Computed values

Task: estimate the r²SCAN+rVV10 result for SrAuBi in P6_3/mmc.
Answer: single-crystal elastic constant C11 117 GPa, single-crystal elastic constant C12 65.9 GPa, single-crystal elastic constant C13 19.9 GPa, single-crystal elastic constant C33 56.8 GPa and single-crystal elastic constant C44 21.3 GPa

Task: estimate the r²SCAN+rVV10 result for KInBr3 in P-3.
Answer: single-crystal elastic constant C15 -1.8 GPa

Task: estimate the r²SCAN+rVV10 result for MgMoO4 in C2/c.
Answer: single-crystal elastic constant C44 35.7 GPa, single-crystal elastic constant C55 71.9 GPa, single-crystal elastic constant C66 37.4 GPa, single-crystal elastic constant C15 4.1 GPa, single-crystal elastic constant C25 3.4 GPa and single-crystal elastic constant C35 -4.4 GPa

Task: estimate the r²SCAN+rVV10 result for La6SnSb2Te3 in C2/m.
Answer: single-crystal elastic constant C46 -9.8 GPa

Task: estimate the r²SCAN result for Sc6As5Se in C2/m.
Answer: single-crystal elastic constant C44 74.8 GPa, single-crystal elastic constant C55 74.3 GPa, single-crystal elastic constant C66 63.1 GPa, single-crystal elastic constant C15 -15.8 GPa, single-crystal elastic constant C25 16.5 GPa and single-crystal elastic constant C35 0.1 GPa

Q: What does r²SCAN give for L12 DyAl3?
A: The single-crystal elastic constant C11 is 180 GPa, the single-crystal elastic constant C12 is 36.8 GPa and the single-crystal elastic constant C44 is 73.3 GPa.

Q: What does r²SCAN+rVV10 give for La3SnTe2 in C2/c?
A: The single-crystal elastic constant C11 is 93.2 GPa, the single-crystal elastic constant C12 is 28.6 GPa, the single-crystal elastic constant C13 is 43.8 GPa, the single-crystal elastic constant C22 is 96.3 GPa, the single-crystal elastic constant C23 is 44.4 GPa and the single-crystal elastic constant C33 is 80.0 GPa.

Q: What does r²SCAN give for Y3AgGa2 in P-3m1?
A: The single-crystal elastic constant C11 is 125 GPa, the single-crystal elastic constant C12 is 49.8 GPa, the single-crystal elastic constant C13 is 41.3 GPa, the single-crystal elastic constant C33 is 132 GPa, the single-crystal elastic constant C44 is 27.4 GPa and the single-crystal elastic constant C14 is -12.6 GPa.

Task: estimate the r²SCAN result for α″-Fe8N.
Answer: single-crystal elastic constant C11 273 GPa, single-crystal elastic constant C12 153 GPa, single-crystal elastic constant C13 149 GPa, single-crystal elastic constant C33 319 GPa, single-crystal elastic constant C44 87.2 GPa and single-crystal elastic constant C66 120 GPa

Task: estimate the r²SCAN result for Dy3Ni6Si2 in Im-3m.
Answer: single-crystal elastic constant C11 208 GPa, single-crystal elastic constant C12 91.6 GPa and single-crystal elastic constant C44 88.4 GPa

Task: estimate the r²SCAN+rVV10 result for C10H6Br4Cl2CoN2 in P-4b2.
Answer: single-crystal elastic constant C11 35.6 GPa, single-crystal elastic constant C12 9.7 GPa, single-crystal elastic constant C13 10.0 GPa, single-crystal elastic constant C33 40.6 GPa, single-crystal elastic constant C44 7.7 GPa and single-crystal elastic constant C66 14.7 GPa

Q: What does r²SCAN give for Ta3AlB4 in Pmmm?
A: The single-crystal elastic constant C44 is 121 GPa, the single-crystal elastic constant C55 is 72.5 GPa and the single-crystal elastic constant C66 is 204 GPa.

Q: What does r²SCAN+U give for Ca3MnO4 in Pmmm?
A: The single-crystal elastic constant C44 is 78.3 GPa, the single-crystal elastic constant C55 is 66.9 GPa and the single-crystal elastic constant C66 is 79.2 GPa.

Task: estimate the r²SCAN result for Ba2PdAl3 in P63/mmc.
Answer: single-crystal elastic constant C11 50.0 GPa, single-crystal elastic constant C12 19.6 GPa, single-crystal elastic constant C13 32.5 GPa, single-crystal elastic constant C33 113 GPa and single-crystal elastic constant C44 31.1 GPa

Task: estimate the r²SCAN result for CaPt4Ga2 in P4_2/mnm.
Answer: single-crystal elastic constant C11 201 GPa, single-crystal elastic constant C12 150 GPa, single-crystal elastic constant C13 130 GPa, single-crystal elastic constant C33 247 GPa, single-crystal elastic constant C44 58.9 GPa and single-crystal elastic constant C66 85.4 GPa

Q: What does r²SCAN give for CaGe3Se4 in Pm?
A: The single-crystal elastic constant C11 is 53.5 GPa, the single-crystal elastic constant C12 is 36.9 GPa, the single-crystal elastic constant C13 is 6.3 GPa, the single-crystal elastic constant C22 is 93.1 GPa, the single-crystal elastic constant C23 is 10.2 GPa and the single-crystal elastic constant C33 is 93.0 GPa.

Q: What does r²SCAN+rVV10 give for C10H15N5O2 in P-1?
A: The single-crystal elastic constant C24 is -2.2 GPa, the single-crystal elastic constant C25 is 1.7 GPa, the single-crystal elastic constant C26 is 2.9 GPa, the single-crystal elastic constant C34 is -2.2 GPa, the single-crystal elastic constant C35 is 4.8 GPa and the single-crystal elastic constant C36 is -0.3 GPa.

Q: What does r²SCAN+U give for Sr3Cr2MoO9 in P-3m1?
A: The single-crystal elastic constant C11 is 313 GPa, the single-crystal elastic constant C12 is 96.7 GPa, the single-crystal elastic constant C13 is 100 GPa, the single-crystal elastic constant C33 is 310 GPa, the single-crystal elastic constant C44 is 112 GPa and the single-crystal elastic constant C14 is -4.9 GPa.

Q: What does r²SCAN give for YNi4Ag in F-43m?
A: The single-crystal elastic constant C11 is 232 GPa, the single-crystal elastic constant C12 is 109 GPa and the single-crystal elastic constant C44 is 76.0 GPa.

Q: What does r²SCAN+rVV10 give for Ba3AlS4Br in Pnma?
A: The single-crystal elastic constant C44 is 27.8 GPa, the single-crystal elastic constant C55 is 23.5 GPa and the single-crystal elastic constant C66 is 21.4 GPa.

Q: What does r²SCAN+rVV10 give for Y2SnS4 in Fd-3m?
A: The single-crystal elastic constant C11 is 68.2 GPa, the single-crystal elastic constant C12 is 53.8 GPa and the single-crystal elastic constant C44 is 6.3 GPa.

Task: estimate the r²SCAN result for PdCu6Zn2 in C2/m.
Answer: single-crystal elastic constant C11 217 GPa, single-crystal elastic constant C12 140 GPa, single-crystal elastic constant C13 103 GPa, single-crystal elastic constant C22 186 GPa, single-crystal elastic constant C23 137 GPa and single-crystal elastic constant C33 223 GPa

Q: What does r²SCAN+rVV10 give for C10H14 in P2_1/c?
A: The single-crystal elastic constant C46 is 0.8 GPa.

Q: What does r²SCAN give for PbZn4SiTeO10 in Pnma?
A: The single-crystal elastic constant C11 is 216 GPa, the single-crystal elastic constant C12 is 75.9 GPa, the single-crystal elastic constant C13 is 80.4 GPa, the single-crystal elastic constant C22 is 175 GPa, the single-crystal elastic constant C23 is 81.9 GPa and the single-crystal elastic constant C33 is 183 GPa.